First-principles data

amorphous In-Ga oxide (In:Ga = 2:1), In atom (bonded to 5 O at 2.10 to 2.17 Å), defect-free, quenched sample 7 / r2SCAN meta-GGA (remark: such values missed their lab check, which had only other elements; a learned potential made the glass) / ¹¹⁵In quadrupolar coupling constant C_Q 220 MHz / asymmetry parameter of the nuclear quadrupole interaction 0.30
amorphous InZnO_x (In/Zn = 2/1), In atom (bonded to 6 O at 2.14 to 2.25 Å), defect-free, quenched sample 7 / HSE06 on r2SCAN geometries (remark: such values missed their lab check, which had only other elements; a learned potential made the glass) / ¹¹⁵In quadrupolar coupling constant C_Q 150 MHz